First-principles data

crystal; space group; theory; per-axis RMS thermal displacement of O atoms at 298 K from HSE06 [Å]; HSE06 oxygen phonon band center [cm-1]
beta-MgMoO4; C2/m; harmonic phonons in HSE06 (as a correction to r²SCAN's); 0.112; 454
Sc2TiO5; Cmc21; harmonic phonons in HSE06 (as a correction to r²SCAN's); 0.078; 441